First-principles data

Task: estimate the DFT-r2SCAN result for Na3(HSO4)(SO4) (P21/c).
Answer: occupation n_1s per H atom 0.4, barycentre of the filled part of the H 1s band referenced to the valence band edge E<sub>v</sub> -8.78 eV, occupation n_3p per S atom 1.2, barycentre of the filled part of the S 3p band referenced to the valence band edge E<sub>v</sub> -5.98 eV, occupation n_2p per O atom 4.9 and barycentre of the filled part of the O 2p band referenced to the valence band edge E<sub>v</sub> -2.79 eV

Q: What does DFT-r2SCAN give for Pt<sub>8</sub>In<sub>2</sub>Sb (P4/mmm)?
A: The ΔE<sub>f</sub> is -0.42 eV atom⁻¹.